First-principles data

We ran r²SCAN on the tetragonal Y2PtAl (110) surface in #123 (slab thickness = 12.5 Å) and found that its surface energy γ is 1.21 J m⁻².
We ran PBEsol+DMFT on tetragonal Fe4Pt4Ni in #139 and found that its theoretical bandgap energy is 0.00 eV.
When tetragonal Zr4PtGa3 in #123 is calculated with r²SCAN, the cell volume per atom is 18.5 Å³/atom.
When a copper-for-cobalt substitution in hexagonal CoWP2 in #194 (1 of 8 replaced) is calculated with GGA-PBEsol, the energy of substitution is 1.47 eV.
We ran r²SCAN on Sr2CaAu2 in P4/mbm and found that its DOS within ~0.2 eV of EF is 0.601 states/eV per atom.
We ran LAK on trigonal Ga3Al3N5Sb in #156 and found that its DOS within ~0.4 eV of EF is 0.086 states/eV per atom.
When the trigonal Hf2VN3 (10-10) surface in #164 (slab thickness = 8.1 Å) is calculated with r2SCAN+SOC (remark: doubtful), the DOS within ~0.2 eV of EF is 0.448 states/eV per atom.
When Ga substituting for Ni in L12 Ni3Sn in Pm-3m (1 in 24) is calculated with r²SCAN, the energy of substitution is 0.07 eV.